1. an N vacancy with added H near the interface of Al2O3 on GaN(0001), 1.5 Å into the GaN from interface 1, the Ga face, (0001), of GaN against Al2O3: r2SCAN meta-GGA (remark: one site in one model; the defect moves or rebonds away from this site; includes a wider rearrangement of the stack; its depth differs with its charge; not checked against measurements) energy gained by moving H from an interstitial site 5.1 Å into GaN to the bound site, E$_{F}$ at the conduction-band edge of GaN 1.37 eV
2. an N vacancy with added H near the interface of Al2SiO5 on GaN(0001), 1.5 Å into the GaN from interface 1, the Ga face, (0001), of GaN against Al2SiO5: HSE06 hybrid DFT (remark: one site in one model; the defect moves or rebonds away from this site; includes a wider rearrangement of the stack; the passivant doesn't stay bonded at the defect; its depth differs with its charge; not checked against measurements) energy gained by binding H, relative to interstitial H 5.1 Å into GaN, for E$_{F}$ at the GaN valence-band edge 0.54 eV, H binding energy, interstitial reference 5.1 Å into the GaN (positive = bound), E$_{F}$ at the GaN midgap 0.54 eV